We ran r2SCAN meta-GGA on the (010) face of Ag₂PtO₃ (silver platinum oxide) (space group No. 8) and found that its specific surface energy is 1.30 J/m2.

We ran r2SCAN meta-GGA on KMgPO₄ (space group No. 33) and found that its formation energy from the elements is -2.71 eV atom⁻¹.

We ran DD-r²SCANH with spin-orbit coupling on InGeTaO6 (space group P42nm) and found that its calculated band gap is 5.17 eV.

When LaCuO₂ (lanthanum copper oxide) (space group No. 194) (temperature: 300) is calculated with Boltzmann equation in r²SCAN, the Tr(κ_L)/3 at 300 K from DFT (r2SCAN) and the Boltzmann transport equation is 13.63 W/(m·K), the minimum over directions of the lattice thermal conductivity κ_l at 300 K from r2SCAN Boltzmann transport is 12.73 W/(m·K), the lattice thermal conductivity anisotropy ratio κ_max/κ_min at 300 K (BTE, r2SCAN) is 1.21, the mean ratio of phonon line width to phonon frequency at 300 K (DFT-BTE, r2SCAN) is 2.51 % and the off-diagonal share of the lattice thermal conductivity at 300 K from r2SCAN Boltzmann transport is 0.97 %.

When the (001) surface of VCr2SiB5 (space group Pmm2) is calculated with r2SCAN meta-GGA, the specific surface energy is 1.68 J/m2.

We ran r²SCAN+rVV10 on the (021) face of Cs₂CdSnTe₄ (cesium cadmium tin telluride) (space group No. 15) (remark: perhaps lowered by a distortion) and found that its specific surface energy is 0.30 J/m2.

When La₂NiO₄ (lanthanum nickel oxide) (space group No. 138) (temperature: 300) is calculated with Boltzmann equation in PET-OMat, on a structure that the potential relaxed and DFT didn't, the coherence fraction κ_C/κ_L at 300 K (MLIP, BTE) is 31.33 %, the fractional four-phonon scattering rate Γ_4/Γ_tot of heat-carrying phonons at 300 K from the Boltzmann transport equation (BTE) using an ML interatomic potential is 11.3 %, the cutoff MFP giving half of the total lattice thermal conductivity at 300 K by the BTE with a machine-learned force field is 5.5 nm, the κ_ph(300 K) along a from Boltzmann transport with a machine-learned force field is 2.04 W/(m·K), the lattice thermal conductivity κ_b at 300 K from BTE calculations with an ML potential is 2.04 W/(m·K) and the κ_L along c at 300 K (MLIP-BTE) is 2.10 W/(m·K).

When Ge₂Te₃ (space group No. 166) (spin-orbit: if heavy) is calculated with Eliashberg theory (on r²SCAN's linear response, with PBEsol's spin-orbit correction) (remark: relaxed again to a c axis 12% longer than its try's), the superconducting transition temperature from isotropic Eliashberg theory is 5.2 K, the r2SCAN superconducting critical temperature from the anisotropic Eliashberg equations with any spin–orbit coupling (SOC) correction applied is 5.4 K, the dimensionless e-ph coupling constant is 1.03 and the γ (r2SCAN, with SOC correction if any) is 14.58 mJ/(mol K²).

When PbSe₂ (lead selenide) (space group No. 140) is calculated with r²SCAN+rVV10, the net magnetic moment μ is 0.00 μ_B/atom.

When Ba₇Sn₄Sb₃O₂₁ (space group No. 166) is calculated with r²SCAN+rVV10, the energy width ΔE of the transparent range above the lowest plasmon resonance is 3.28 eV, the hyperbolic bandwidth is 0.00 eV, the chroma in the L*a*b* color space is 20, the L* is 18, the colour coordinate a* is 14 and the CIE 1976 colour parameter b* is -14.

When Y₃CCl (space group No. 12) is calculated with r2SCAN meta-GGA, the formation energy from the elements is -0.96 eV atom⁻¹.

We ran G0W0 with spin-orbit coupling on ordered InAs₀.₂₅P₀.₇₅ (space group No. 31) and found that its calculated band gap is 1.18 eV.